OH-terminated α-cristobalite SiO2(101) with 4.9 single Si-OH groups per nm², band of the bend of CH bonded to two C and Ir (mixed with the rock of CH2 bonded to two C; the 8th highest in wavenumber of 8 such; one mode per cell) at the reacting site after the step O-H* + Ir(EtCp)(cod) → O-Ir(cod)* + EtCpH (cod = 1,5-cyclooctadiene), 1.6 nm² supercell by PBEsol (remark: not checked against measurements; another conformer than in r2SCAN+rVV10; the product may have lower forms; rough, from few k-points) → in-plane IR intensity per cell (x + y) 0.4 km/mol